{"compound": "gas-phase dissociative ionization e⁻ + Ge(NMe2)4 → Ge(NMe2)3 + NMe2⁺ (rearranged) + 2 e⁻", "method": "PBE0-D3(BJ)//ωB97X-D3(BJ)", "remark": "not checked against measurements", "reaction threshold energy from thermochemistry at 0 K [eV]": 8.79}